First-principles data

cubic V (vanadium) (space group Im-3m, #229), F_{i}, HF and H2 partial pressures of 1 bar each, compound formation neglected / PBEsol on rescaled r²SCAN geometries (remark: not checked against measurements; run without spin, though r2SCAN would give the crystal moments) / log10 of the solubility in F atoms per host atom (100 °C): -13.8 / log10 of the solubility in F atoms per host atom (400 °C): -9.5 / log10 of the solubility in F atoms per host atom (800 °C): -7.5
trigonal Ta2C (tantalum hemicarbide) (space group P-3m1, #164), F_{i}, HF and H2 partial pressures of 1 bar each, compound formation neglected / PBEsol on rescaled r²SCAN geometries (remark: not checked against measurements) / log10 of the solubility in F atoms per host atom (100 °C): -31.3 / log10 of the solubility in F atoms per host atom (400 °C): -19.7 / log10 of the solubility in F atoms per host atom (800 °C): -14.3
WC (space group P-6m2), interstitial F, under 1 bar of F2, if no compound forms / RPBE on rescaled r²SCAN geometries (remark: not checked against measurements) / log10 of the solubility in F atoms per host atom (100 °C): -47.3 / log10 of the solubility in F atoms per host atom (400 °C): -28.6 / log10 of the solubility in F atoms per host atom (800 °C): -19.9
ZrB2 (space group P6/mmm), interstitial F, under 1 bar each of HF and H2, if no compound forms / DFT (r2SCAN) (remark: not checked against measurements) / log10 of the solubility in F atoms per host atom (100 °C): -78.6 / log10 of the solubility in F atoms per host atom (400 °C): -45.9 / log10 of the solubility in F atoms per host atom (800 °C): -30.7
RuTi (space group Pm-3m), interstitial F, under 1 bar of F2, if no compound forms / PBEsol on rescaled r²SCAN geometries (remark: not checked against measurements) / log10 of the solubility in F atoms per host atom (100 °C): -16.9 / log10 of the solubility in F atoms per host atom (400 °C): -10.9 / log10 of the solubility in F atoms per host atom (800 °C): -8.1